We ran r2SCAN+rVV10 on Au2Cu2SnBi intermetallic in I4mm, No. 107 and found that its electronic DOS in a window of about ±0.2 eV centered on the Fermi energy is 0.297 states/eV per atom.
We ran HLE17 on Au2GeBi2(1 0 0) surface in P-1, No. 2 (7.9 Å film) and found that its electronic DOS in a window of about ±0.2 eV centered on the Fermi energy is 0.372 states/eV per atom.
We ran DFT-HSE06 on the (10-10) surface of Y2Fe3Si (yttrium iron silicide) in P63/mmc, No. 194 (8.8 Å film) and found that its electronic DOS in a window of about ±0.2 eV centered on the Fermi energy is 0.351 states/eV per atom and its spin polarization P close to the Fermi level is -5.43 %.
We ran v2-sregTM on the (1 0 0) surface of YCo2Ga2 intermetallic in I4/mmm, No. 139 (4.0 Å film) and found that its electronic DOS in a window of about ±0.2 eV centered on the Fermi energy is 1.016 states/eV per atom, its spin polarization P close to the Fermi level is -47.84 % and its largest on-site spin moment is 1.011 μ_B.